- rhombohedral Rb₃BN₂ (space group R3̄c): r2SCAN crystallographic density Dx 3.72 g/cm3, formation energy ΔEcp relative to the most competing phases 5 meV atom⁻¹, cohesive energy of the solid 3.50 eV/atom
- NaNi2S3 (space group R-3m): r2SCAN crystallographic density Dx 3.62 g/cm3, formation energy ΔEcp relative to the most competing phases 20 meV atom⁻¹, cohesive energy of the solid 3.87 eV/atom
- orthorhombic BiMg₂O₂(PO₄) (space group Pnma): r2SCAN crystallographic density Dx 5.20 g/cm3, formation energy ΔEcp relative to the most competing phases -6 meV atom⁻¹, cohesive energy of the solid 5.11 eV/atom
- monoclinic WNi₄P₁₆ (space group C2/c): r2SCAN crystallographic density Dx 4.99 g/cm3, formation energy ΔEcp relative to the most competing phases 12 meV atom⁻¹, cohesive energy of the solid 4.16 eV/atom, DOS at EF 0.39 per eV per atom
- orthorhombic Ca₂ZnN (space group Cmcm): r2SCAN+rVV10 crystallographic density Dx 3.31 g/cm3, formation energy ΔEcp relative to the most competing phases 67 meV atom⁻¹, cohesive energy of the solid 3.41 eV/atom, DOS at EF 0.36 per eV per atom
- orthorhombic ScNi (space group Cmcm): LDA crystallographic density Dx 5.64 g/cm3, DOS at EF 0.73 per eV per atom
- monoclinic Rb₂AuNbS₄ (space group P2₁/m): r2SCAN+rVV10 crystallographic density Dx 4.22 g/cm3, formation energy ΔEcp relative to the most competing phases 3 meV atom⁻¹, cohesive energy of the solid 4.22 eV/atom
- orthorhombic CsNaHg₂P₂ (space group Ibam): r2SCAN crystallographic density Dx 5.33 g/cm3, formation energy ΔEcp relative to the most competing phases 100 meV atom⁻¹, cohesive energy of the solid 1.90 eV/atom
- LiRaP (space group P4/nmm): r2SCAN+rVV10 crystallographic density Dx 5.63 g/cm3, formation energy ΔEcp relative to the most competing phases -31 meV atom⁻¹, cohesive energy of the solid 3.28 eV/atom
- beta-Cu₂HgI₄ (space group I4̄2m): r2SCAN+rVV10 crystallographic density Dx 6.18 g/cm3, formation energy ΔEcp relative to the most competing phases 5 meV atom⁻¹, cohesive energy of the solid 2.36 eV/atom [lab value: density = 6.116 g/cm³ (tetragonal (red))]
- RbInW2O8 (space group P-3m1): r2SCAN crystallographic density Dx 5.10 g/cm3, formation energy ΔEcp relative to the most competing phases 18 meV atom⁻¹, cohesive energy of the solid 5.73 eV/atom
- tetragonal Li₂GeSi (space group P4/mmm): PBE crystallographic density Dx 3.20 g/cm3, formation energy ΔEcp relative to the most competing phases 55 meV atom⁻¹, cohesive energy of the solid 3.08 eV/atom, DOS at EF 0.28 per eV per atom
- orthorhombic Na₂TeO₄ (space group Cmmm): r2SCAN crystallographic density Dx 3.90 g/cm3, formation energy ΔEcp relative to the most competing phases 47 meV atom⁻¹, cohesive energy of the solid 3.77 eV/atom [lab value: Na2TeO4 (orthorhombic, Pbcn): density = 4.28 g/cm³ (measured density)]
- SnO (space group Cmce): r2SCAN+rVV10 crystallographic density Dx 6.33 g/cm3, formation energy ΔEcp relative to the most competing phases 191 meV atom⁻¹, cohesive energy of the solid 4.43 eV/atom [lab value: SnO (P4/nmm): cohesive energy = 833 kJ/mol, or 4.32 eV per atom (heats of formation); SnO (tP4, P4/nmm): density = 6.45 g/cm³]
- hexagonal Hf₅SiBi₃ (space group P6₃/mcm): r2SCAN+rVV10 crystallographic density Dx 13.46 g/cm3, formation energy ΔEcp relative to the most competing phases 102 meV atom⁻¹, cohesive energy of the solid 5.46 eV/atom, DOS at EF 0.48 per eV per atom
- orthorhombic Hg₂₄Pb₁₇Se₁₁ (space group Amm2): r2SCAN crystallographic density Dx 10.35 g/cm3, formation energy ΔEcp relative to the most competing phases 21 meV atom⁻¹, cohesive energy of the solid 1.93 eV/atom, DOS at EF 0.21 per eV per atom